RPBE on PBEsol geometries predicts that C interstitial at the 1/3⟨11-20⟩(0001) edge dislocation in elemental ruthenium (P6_3/mmc, #194) (dislocation with 1/3⟨11-20⟩ Burgers vector on the (0001) slip plane, line parallel to ⟨1-100⟩, supercell length 9.3 Å per defect along the line) (remark: the same calculation in r2SCAN missed its lab check in other metals) has a defect–dislocation interaction energy, with attraction counted as positive of 1.61 eV. PBEsol gives Ge_Mo at the 71° mixed 1/2⟨111⟩ dislocation in molybdenum (Im-3m, #229) (1/2⟨111⟩(110) slip system, dislocation line along ⟨111⟩, one defect every 8.1 Å along the dislocation) (remark: the same calculation in r2SCAN missed its lab check in other metals) a defect–dislocation interaction energy, with attraction counted as positive of 0.86 eV. r²SCAN on PBEsol geometries predicts that Bi_W at the 1/2⟨111⟩ screw dislocation in wolfram (Im-3m, #229) (slip vector 1/2⟨111⟩, line sense along ⟨111⟩, one defect per 8.2 Å of dislocation length) (remark: this method missed its lab check) has a defect–dislocation interaction energy, with attraction counted as positive of 1.23 eV. HSE06 on r²SCAN geometries predicts that substitutional Fe on the Al site at a pure-screw threading dislocation (b = c) in aluminium nitride (P6_3mc, #186) (b = [0001], line direction [0001], lowest-energy core found, one defect every 10.0 Å along the line) (remark: the same calculation in r2SCAN missed its lab check in Si) has a binding energy to the dislocation in charge state 0 (positive = attractive) of 1.33 eV and a binding energy to the dislocation in charge state -1 (positive = attractive) of 1.85 eV. RPBE on PBEsol geometries predicts that substitutional Fe on the Cu site at the 1/2⟨110⟩ edge dislocation in copper (Fm-3m, #225) (1/2⟨110⟩(111) slip system, dislocation line along ⟨112⟩, one defect every 8.7 Å along the dislocation) (remark: the same calculation in r2SCAN missed its lab check; only the best place tried, as it's hardly bound or is repelled) has a defect–dislocation interaction energy, with attraction counted as positive of -0.01 eV. HSE06 on r²SCAN geometries gives O on As's site at the Ga core of the 30° Shockley partial in GaAs (F-43m) (Burgers vector 1/6⟨112⟩, line along ⟨110⟩, glide plane (111), core structure: glide set, with its core atoms paired along the line, one defect per 16.0 Å of line) (remark: the same calculation in r2SCAN missed its lab check in Si; includes the potential of a charged line, which depends on the cell) a binding energy to the dislocation (positive = attractive) at a Fermi level 0.42 eV above the VBM of 0.98 eV and a binding energy to the dislocation (positive = attractive) at a Fermi level 1.27 eV above the VBM of 0.80 eV. PBEsol gives F interstitial at the 1/2⟨111⟩ screw dislocation in columbium (Im-3m, #229) (slip vector 1/2⟨111⟩, line sense along ⟨111⟩, one defect per 8.5 Å of dislocation length) (remark: the same calculation in r2SCAN missed its lab check in other metals) a defect–dislocation interaction energy, with attraction counted as positive of 0.14 eV. HSE06 on r²SCAN geometries gives interstitial H at the Lomer edge dislocation in Ge (Fd-3m) (Burgers vector 1/2⟨110⟩, line along ⟨110⟩, glide plane (001), core structure: 5/7 ring, one defect per 16.1 Å of line) (remark: the same calculation in r2SCAN missed its lab check in Si; an electronic state is unsure; the crystal between the cell's cores is strongly sheared) a binding energy of the defect to the dislocation, positive for attraction, Fermi level 12% of the way from VBM to CBM, charge state 0 at the core vs +1 in the bulk of 0.55 eV. dielectric-dependent r²SCAN hybrid on r²SCAN geometries predicts that Fe_Si at the perfect screw dislocation in elemental silicon (Fd-3m, #227) (Burgers vector 1/2⟨110⟩, line along ⟨110⟩, core structure: glide set, reconstructed with a double period, one defect per 15.4 Å of line) (remark: the same calculation in r2SCAN missed its lab check) has a binding energy to the dislocation (positive = attractive) for a mid-gap Fermi level, charge state 0 at the core and -1 in the bulk of 1.26 eV. HSE06 on r²SCAN geometries predicts that C vacancy at the Si-core 30° basal Shockley partial in carborundum (P6_3mc, #186) (4H polytype, Burgers vector 1/3⟨1-100⟩, line along ⟨11-20⟩, glide plane (0001), core structure: glide set, with its core atoms paired along the line, one defect per 12.3 Å of line) (remark: the same calculation in r2SCAN missed its lab check in Si) has a binding energy to the dislocation (positive = attractive) at a Fermi level 0.72 eV above the VBM of 1.08 eV and a binding energy to the dislocation (positive = attractive) at a Fermi level 2.96 eV above the VBM of 2.08 eV. PBEsol gives Zr on Rh's site at the 1/2⟨110⟩ edge dislocation in Rh (Fm-3m) (Burgers vector 1/2⟨110⟩, line along ⟨112⟩, glide plane (111), one defect per 9.3 Å of line) (remark: the same calculation in r2SCAN missed its lab check in other metals) a defect–dislocation interaction energy, with attraction counted as positive of 0.78 eV. r2SCAN predicts that As substituting for C at the Lomer dislocation in carbon (Fd-3m, #227) (Burgers vector 1/2⟨110⟩, line along ⟨110⟩, glide plane (001), core structure: 5/7 ring, one defect per 10.1 Å of line) (remark: this method missed its lab check in Si; the crystal between the cell's cores is strongly sheared) has a binding energy to the dislocation (positive = attractive) at a Fermi level 0.05 eV above the VBM of 4.98 eV and a binding energy to the dislocation (positive = attractive) at a Fermi level 3.5 eV above the VBM of 6.63 eV. PBEsol predicts that P on Ta's site at the 1/2⟨111⟩ edge dislocation in Ta (Im-3m) (Burgers vector 1/2⟨111⟩, line along ⟨112⟩, glide plane (110), one defect per 8.0 Å of line) (remark: the same calculation in r2SCAN missed its lab check) has a defect–dislocation interaction energy, with attraction counted as positive of 1.47 eV. r2SCAN predicts that H interstitial at the P-core 90° Shockley partial dislocation in indium monophosphide (F-43m, #216) (Burgers vector 1/6⟨112⟩, line along ⟨110⟩, glide plane (111), core structure: glide set, with the double-period reconstruction, one defect per 16.7 Å of line) (remark: this method missed its lab check in Si; includes the potential of a charged line, which depends on the cell) has a binding energy to the dislocation (positive = attractive) at a Fermi level 0.49 eV above the VBM of 0.69 eV and a binding energy to the dislocation (positive = attractive) at a Fermi level 1.03 eV above the VBM of 1.77 eV. RPBE on PBEsol geometries predicts that Zn on Pt's site at the 1/2⟨110⟩ 60° dislocation in Pt (Fm-3m) (Burgers vector 1/2⟨110⟩, line along ⟨110⟩, glide plane (111), one defect per 8.3 Å of line) (remark: the same calculation in r2SCAN missed its lab check in other metals; only the best place tried, as it's hardly bound or is repelled) has a defect–dislocation interaction energy, with attraction counted as positive of -0.01 eV. RPBE predicts that Re replacing Co at the 1/3⟨11-20⟩(0001) edge dislocation in cobalt metal (P6_3/mmc, #194) (dislocation with 1/3⟨11-20⟩ Burgers vector on the (0001) slip plane, line parallel to ⟨1-100⟩, supercell length 8.7 Å per defect along the line) (remark: the same calculation in r2SCAN missed its lab check in other metals) has a defect–dislocation interaction energy, with attraction counted as positive of 0.07 eV. PBEsol gives bismuth replacing iridium at the 60-degree (1/2)⟨110⟩ dislocation in Ir (Fm-3m) (b = 1/2⟨110⟩, ξ ∥ ⟨110⟩, (111) glide plane, defect repeated periodically every 8.1 Å along the line) (remark: the same calculation in r2SCAN missed its lab check in other metals) a defect–dislocation interaction energy, with attraction counted as positive of 1.83 eV. r2SCAN predicts that F interstitial at the a+c mixed threading dislocation core in gallium mononitride (P6_3mc, #186) (b = 1/3⟨11-23⟩, line direction [0001], slip plane (1-100), lowest-energy core found, one defect every 10.4 Å along the line) (remark: this method missed its lab check in Si; the core shifts or is rebuilt, so it depends on the defects' spacing; may not be converged with the cell's size; the clean core glided as it trapped holes) has a binding energy to the dislocation (positive = attractive) at a Fermi level 0.5 eV above the VBM of 4.63 eV and a binding energy to the dislocation (positive = attractive) at a Fermi level 1.99 eV above the VBM of 3.06 eV. RPBE on PBEsol geometries gives substitutional Zn on the Ti site at a prismatic ⟨a⟩ edge dislocation in titanium (P6_3/mmc, #194) (dislocation with 1/3⟨11-20⟩ Burgers vector on the (1-100) slip plane, line sense along [0001], supercell length 9.2 Å per defect along the line) (remark: the same calculation in r2SCAN missed its lab check in other metals) a defect–dislocation interaction energy, with attraction counted as positive of 0.38 eV.